Simulation summary

compound & space group & system & functional & remark & result & experiment \\
\hline
RbKZn$_{2}$F$_{6}$ & P4/mmm, No. 123 & - & SevenNet-l3i5 (machine-learned potential) & without LO-TO splitting & maximum zone-center phonon frequency (no LO-TO splitting) 407 cm-1 & - \\
Cd$_{2}$ZnTe$_{3}$ & Imm2, No. 44 & under biaxial strain of -2% in the (010) plane & bond-order (force field) & without LO-TO splitting & maximum zone-center phonon frequency (no LO-TO splitting) 240 cm-1 & - \\
MgCd2ZnS4 & P3m1 & +1% uniaxial strain along [1-100] & PET-OMat-S (machine-learned potential) & - & cell volume per atom 24 Å³/atom & - \\
GaBP$_{2}$ & P$\bar{4}$m2, No. 115 & - & DFT-PBEsol & - & crystallographic density D$_{x}$ 3.823 g/cm³; mean nearest-neighbour distance 2.103 angstrom; unit cell dimension a 3.472 angstrom; unit-cell parameter c 5.134 angstrom; mean distance d$_{avg}$ of the 4 nearest atoms from the Ga site 2.291 angstrom & - \\
Sn2SSe3 & P-3m1 & P-3m1 order with 25% unlike pairs & PBE+D3(BJ) & - & cell volume per atom 25 Å³/atom & - \\
ordered Sn$_{0.25}$Si$_{0.25}$Ge$_{0.5}$ & Cm, No. 8 & +2% strain along the [100] axis, no transverse cell relaxation & GFN1-xTB (tight binding) & - & total energy per atom referenced to zero strain 3.639 meV atom⁻¹; applied uniaxial stress (σ > 0 for tension) 2.254 GPa & - \\
B$_{6}$N$_{5}$P & P$\bar{6}$2m, No. 189 & - & GFN1-xTB (tight binding) & - & C$_{33}$ 17.75 GPa; C$_{44}$ 2.29 GPa & - \\
CGSe & P3m1, No. 156 & - & DFT-PBEsol & - & crystallographic density D$_{x}$ 5.579 g/cm³; mean nearest-neighbour distance 2.368 angstrom; unit cell dimension a 3.941 angstrom; unit-cell parameter c 6.443 angstrom; mean distance d$_{avg}$ of the 4 nearest atoms from the Se site 2.423 angstrom & CuGaSe2 (chalcopyrite, I-42d): density 5.56 g/cm³ \\
NaYAsBr & R3m, No. 160 & under biaxial strain of -1% in the (0001) plane & PET-OMAD-S (machine-learned potential) & - & cell volume per atom 26 Å³/atom & - \\
ZrTa$_{6}$C$_{7}$ & R$\bar{3}$m, No. 166 & P = 16 GPa & DFT-PBE & - & N(E) within ~0.4 eV of E$_{F}$ 0.278 states/eV per atom & - \\
Ba2TiPbO6 & Fm-3m & - & PBEsol+U & - & m$_{e}$* 0.39 m_e & - \\
zinc-blende aluminium nitride & - & P = 3 GPa & DFT-PBE & - & m$_{e}$* 0.37 m_e & - \\
GaInAsSb & R3m, No. 160 & under uniaxial strain of +4.5% in the [0001] direction & DFT (LDA) & - & mean ε$_{trans}$ -0.858 % & - \\
InCrBr$_{3}$ & P2$_{1}$/c, No. 14 & - & rev-vdW-DF2 & - & maximum atom-resolved spin moment 3.643 μ_B & - \\
MgHg$_{4}$S$_{4}$Se & R3m, No. 160 & - & PW91 & - & cell volume per atom 27 Å³/atom & - \\
Se & P3121 & +2% biaxial strain in the (0001) plane & r2SCAN+D3(BJ) & - & total energy per atom referenced to zero strain 0.671 meV atom⁻¹; mean in-plane stress σ$_{∥}$ (positive = tensile) 0.371 GPa & - \\
InScO$_{3}$ & P6$_{3}$/mmc, No. 194 & lattice fixed to that of InAlO$_{3}$ & r2SCANh & - & calculated band gap 4.7 eV & - \\
In$_{3}$AsSb$_{2}$ & Imm2, No. 44 & - & PET-MAD-S 1.6 (machine-learned potential) & - & θ$_{D}$^el 203.2 K & - \\
Sr$_{2}$TiMnSe$_{6}$ & Fm$\bar{3}$m, No. 225 & - & revPBE & - & calculated band gap 0.0 eV & - \\
Ba$_{2}$ZrTiO$_{6}$ & Pmm2, No. 25 & under uniaxial strain of -0.75% in the [001] direction & LAK & doubtful & hole effective mass (harmonic mean over directions) 1.354 m_e & - \\
ordered Zr$_{0.5}$Ti$_{0.5}$O$_{2}$ & Cmmm, No. 65 & under biaxial strain of -0.8% in the (100) plane & rigid-ion Morse (force field) & - & total energy per atom referenced to zero strain 2.273 meV atom⁻¹; mean in-plane stress σ$_{∥}$ (positive = tensile) -3.970 GPa & - \\
molybdenum(IV) selenide & - & atomically thin sheet & DFT-PBE & - & mean nearest-neighbour distance 2.543 angstrom; vertical height h between the lowest and highest atoms 3.342 angstrom; unit cell dimension a 3.320 angstrom; mean distance d$_{avg}$ of the 6 nearest atoms from the Mo site 2.543 angstrom & - \\
W$_{2}$MoCrN$_{4}$ & P$\bar{3}$m1, No. 164 & - & MACE-MPA-0 (machine-learned potential) & - & C$_{44}$ 183.4 GPa; ν (Hill average) 0.303; longitudinal acoustic velocity (polycrystalline average) 7.320 km s⁻¹; speed of sound (shear waves, polycrystal) 3.895 km s⁻¹; θ$_{D}$^el 607.9 K & - \\
Mo4S3Se5 & P3m1 & +0.8% biaxial strain in the (0001) plane & GFN1-xTB (tight binding) & doubtful: it relaxed to a cell whose proportions differ from the given one's by over 8% & total energy per atom referenced to zero strain 1.255 meV atom⁻¹; mean in-plane stress σ$_{∥}$ (positive = tensile) 1.283 GPa & - \\